Calculated properties

Within r2SCAN+U, MgMnO2 in R-3m (at 600 K) is found to have an intragrain lattice thermal conductivity along a for a grain size of 100 nm of 5.8 W m-1 K-1, a lattice thermal conductivity along the b axis within a single 100 nm grain of 5.8 W m-1 K-1 and a κ_L along c in a single 100 nm grain of 4.1 W m-1 K-1.
CrF6Ga in R-3 (calculated at 600 K) was studied in r2SCAN+U, where its intragrain lattice thermal conductivity along a for a grain size of 100 nm equals 4.5 W m-1 K-1, its lattice thermal conductivity along the b axis within a single 100 nm grain equals 4.5 W m-1 K-1 and its κ_L along c in a single 100 nm grain equals 6.4 W m-1 K-1.
Within DFT-r2SCAN, CaO2Sr in R-3m (calculated at 600 K) is found to have an intragrain lattice thermal conductivity along a for a grain size of 100 nm of 3.4 W m-1 K-1, a lattice thermal conductivity along the b axis within a single 100 nm grain of 3.4 W m-1 K-1 and a κ_L along c in a single 100 nm grain of 2.8 W m-1 K-1.
Ni8GeSi7 in P-1 (at 300 K) was studied in DFT-r2SCAN (remark: metallic, and in good metals electrons carry most of the heat; the lattice part leaves out scattering by electrons, so may be too high), where its intragrain lattice thermal conductivity along a for a grain size of 100 nm equals 5.1 W m-1 K-1, its lattice thermal conductivity along the b axis within a single 100 nm grain equals 5.0 W m-1 K-1 and its κ_L along c in a single 100 nm grain equals 4.8 W m-1 K-1.
FeSeS in Pmn21 (at 300 K) was studied in DFT-r2SCAN, where its intragrain lattice thermal conductivity along a for a grain size of 100 nm equals 20 W m-1 K-1, its lattice thermal conductivity along the b axis within a single 100 nm grain equals 13 W m-1 K-1 and its κ_L along c in a single 100 nm grain equals 14 W m-1 K-1.
Within DFT-r2SCAN, CuO6PtW in Pc (calculated at 300 K) is found to have an intragrain lattice thermal conductivity along a for a grain size of 100 nm of 5.3 W m-1 K-1, a lattice thermal conductivity along the b axis within a single 100 nm grain of 4.9 W m-1 K-1 and a κ_L along c in a single 100 nm grain of 5.5 W m-1 K-1.
GePtS in Pca21 (calculated at 300 K) was studied in DFT-r2SCAN, where its intragrain lattice thermal conductivity along a for a grain size of 100 nm equals 10 W m-1 K-1, its lattice thermal conductivity along the b axis within a single 100 nm grain equals 7.9 W m-1 K-1 and its κ_L along c in a single 100 nm grain equals 11 W m-1 K-1.
MgS2Zn in P3m1 (calculated at 600 K) was studied in DFT-r2SCAN, where its intragrain lattice thermal conductivity along a for a grain size of 100 nm equals 5.2 W m-1 K-1, its lattice thermal conductivity along the b axis within a single 100 nm grain equals 5.2 W m-1 K-1 and its κ_L along c in a single 100 nm grain equals 3.6 W m-1 K-1.
Hg3S4Tl2 in C2/c (calculated at 300 K) was studied in r2SCAN+rVV10, where its intragrain lattice thermal conductivity along a for a grain size of 100 nm equals 0.45 W m-1 K-1, its lattice thermal conductivity along the b axis within a single 100 nm grain equals 0.53 W m-1 K-1 and its κ_L along c in a single 100 nm grain equals 0.39 W m-1 K-1.
Ba6PdS5 in C2/m (calculated at 600 K) was studied in r2SCAN+rVV10, where its intragrain lattice thermal conductivity along a for a grain size of 100 nm equals 1.4 W m-1 K-1, its lattice thermal conductivity along the b axis within a single 100 nm grain equals 1.3 W m-1 K-1 and its κ_L along c in a single 100 nm grain equals 1.4 W m-1 K-1.
AsAuO3 in C2/m (calculated at 300 K) was studied in DFT-r2SCAN, where its intragrain lattice thermal conductivity along a for a grain size of 100 nm equals 11 W m-1 K-1, its lattice thermal conductivity along the b axis within a single 100 nm grain equals 9.0 W m-1 K-1 and its κ_L along c in a single 100 nm grain equals 9.7 W m-1 K-1.
Within DFT-r2SCAN, O4SSiY2 in Pbcm (calculated at 600 K) is found to have an intragrain lattice thermal conductivity along a for a grain size of 100 nm of 1.6 W m-1 K-1, a lattice thermal conductivity along the b axis within a single 100 nm grain of 2.6 W m-1 K-1 and a κ_L along c in a single 100 nm grain of 1.8 W m-1 K-1.
O5SiVZn in P-1 (calculated at 600 K) was studied in r2SCAN+U, where its intragrain lattice thermal conductivity along a for a grain size of 100 nm equals 2.6 W m-1 K-1, its lattice thermal conductivity along the b axis within a single 100 nm grain equals 2.3 W m-1 K-1 and its κ_L along c in a single 100 nm grain equals 2.3 W m-1 K-1.
Within r2SCAN+rVV10, Cs2HgO2 in I4/mmm (calculated at 300 K) is found to have an intragrain lattice thermal conductivity along a for a grain size of 100 nm of 1.1 W m-1 K-1, a lattice thermal conductivity along the b axis within a single 100 nm grain of 1.1 W m-1 K-1 and a κ_L along c in a single 100 nm grain of 2.0 W m-1 K-1.
hexagonal tungsten bronze iron(III) fluoride (calculated at 600 K) was studied in r2SCAN+U, where its intragrain lattice thermal conductivity along a for a grain size of 100 nm equals 1.8 W m-1 K-1, its lattice thermal conductivity along the b axis within a single 100 nm grain equals 1.7 W m-1 K-1 and its κ_L along c in a single 100 nm grain equals 2.3 W m-1 K-1.
Within DFT-r2SCAN, K2Na4Be2O5 in P42/mnm (at 300 K) is found to have an intragrain lattice thermal conductivity along a for a grain size of 100 nm of 3.1 W m-1 K-1, a lattice thermal conductivity along the b axis within a single 100 nm grain of 3.1 W m-1 K-1 and a κ_L along c in a single 100 nm grain of 1.5 W m-1 K-1.
Within r2SCAN+U, CoNi2O8P2 in P21 (calculated at 300 K) is found to have an intragrain lattice thermal conductivity along a for a grain size of 100 nm of 3.4 W m-1 K-1, a lattice thermal conductivity along the b axis within a single 100 nm grain of 5.2 W m-1 K-1 and a κ_L along c in a single 100 nm grain of 3.5 W m-1 K-1.
Within r2SCAN+U, CoHO5PZn in P-1 (calculated at 300 K) is found to have an intragrain lattice thermal conductivity along a for a grain size of 100 nm of 3.7 W m-1 K-1, a lattice thermal conductivity along the b axis within a single 100 nm grain of 3.9 W m-1 K-1 and a κ_L along c in a single 100 nm grain of 2.4 W m-1 K-1.
O4TaV in C2/m (calculated at 300 K) was studied in r2SCAN+U, where its intragrain lattice thermal conductivity along a for a grain size of 100 nm equals 6.1 W m-1 K-1, its lattice thermal conductivity along the b axis within a single 100 nm grain equals 13 W m-1 K-1 and its κ_L along c in a single 100 nm grain equals 5.8 W m-1 K-1.
AgInSeTe in Cc (calculated at 300 K) was studied in r2SCAN+rVV10, where its intragrain lattice thermal conductivity along a for a grain size of 100 nm equals 0.67 W m-1 K-1, its lattice thermal conductivity along the b axis within a single 100 nm grain equals 0.63 W m-1 K-1 and its κ_L along c in a single 100 nm grain equals 0.74 W m-1 K-1.
Within DFT-r2SCAN, Bi2MgO6Pt in P21/c (calculated at 600 K) is found to have an intragrain lattice thermal conductivity along a for a grain size of 100 nm of 2.3 W m-1 K-1, a lattice thermal conductivity along the b axis within a single 100 nm grain of 1.6 W m-1 K-1 and a κ_L along c in a single 100 nm grain of 2.0 W m-1 K-1.
Within r2SCAN+U, HT-lithium cobalt oxide (calculated at 300 K) is found to have an intragrain lattice thermal conductivity along a for a grain size of 100 nm of 30 W m-1 K-1, a lattice thermal conductivity along the b axis within a single 100 nm grain of 30 W m-1 K-1 and a κ_L along c in a single 100 nm grain of 4.9 W m-1 K-1.
CaInS4Yb in Pnma (calculated at 300 K) was studied in r2SCAN+rVV10, where its intragrain lattice thermal conductivity along a for a grain size of 100 nm equals 1.3 W m-1 K-1, its lattice thermal conductivity along the b axis within a single 100 nm grain equals 2.5 W m-1 K-1 and its κ_L along c in a single 100 nm grain equals 2.2 W m-1 K-1.
Within DFT-r2SCAN, InLa3S6 in P21212 (calculated at 600 K) is found to have an intragrain lattice thermal conductivity along a for a grain size of 100 nm of 0.73 W m-1 K-1, a lattice thermal conductivity along the b axis within a single 100 nm grain of 0.67 W m-1 K-1 and a κ_L along c in a single 100 nm grain of 1.1 W m-1 K-1.